Q: What does GGA-PBEsol give for tetragonal MgBeSn2As4 (I-4)?
A: The hole effective mass mh* harmonically averaged over directions is 0.121 m0, the G_Hill is 29.32 GPa, the E_VRH is 75.35 GPa, the C11 is 81.32 GPa and the C12 is 46.25 GPa.

Task: estimate the mTASK result for monoclinic YBiO4 (P2/c) (remark: doubtful).
Answer: hole effective mass mh* harmonically averaged over directions 2.713 m0